First-principles data

Task: estimate the r2SCAN meta-GGA result for LaFeAsN (space group P4/nmm).
Answer: formation energy -0.7 eV/atom

Task: estimate the r2SCAN meta-GGA result for BaZnAsF (space group P4/nmm).
Answer: formation energy -2.1 eV/atom